Calculations on orthorhombic Na2Ca9Sn3O4 [No. 65] with r2SCAN+rVV10 yield a cell volume per atom of 21.3 Å^3/atom.
With optB86b-vdW, we obtain for monoclinic In5O5(OH)Cl4 [No. 11] an E_form of -1.51 eV per atom.
With r2SCAN+rVV10, we obtain for hexagonal Ca3Mg2As3 [No. 193] (remark: the magnetic order is undecided) a largest local moment of 0.06 Bohr magnetons, a saturation magnetization of 0.05 T and a magnitude of the spin polarisation P at the Fermi energy of 58 %.
With DFT (r2SCAN), we obtain for tetragonal Ni3Cr2Te4 [No. 84] a bulk modulus of 54 GPa.
Calculations on monoclinic RbK2NaMg6Sn2O12 [No. 12] with G₀W₀@r2SCAN yield a bandgap calculated with G0W0 of 6.15 eV.
With RPBE, we obtain for the (11-20) surface of hexagonal PtGa [No. 194] (slab: large) a DFT-RPBE adsorption energy E_ads of S of -0.55 eV.
Calculations on the (010) surface of CuCdZnTe3 [Cm] with r2SCAN+rVV10 yield an electron work function of 5.45 eV.
With DFT (r2SCAN), we obtain for neutral V(Sr) in trigonal SrIr3Te6 [No. 162] a vacancy-induced change in total magnetic moment of 0.00 Bohr magnetons.
Calculations on monoclinic Nd2NI3 [No. 12] with vdW-DF-cx yield an E_form of -1.51 eV per atom.
With G₀W₀@r2SCAN (with r2SCAN's spin-orbit coupling added), we obtain for monoclinic Ag2Hg2SiSe3S2 [No. 5] a computed G0W0+SOC direct band gap of 1.22 eV and a computed direct QP gap minus fundamental QP gap (G_0W_0, SOC included) of 0.00 eV.
With hybrid DFT (HSE06), we obtain for trigonal Co3FeNb2O9 [No. 147] a computed energy gap of 1.79 eV.
With DFT (r2SCAN), we obtain for neutral V(N) in trigonal Li2HfN2 [No. 164] a vacancy-induced change in total magnetic moment of 0.00 Bohr magnetons.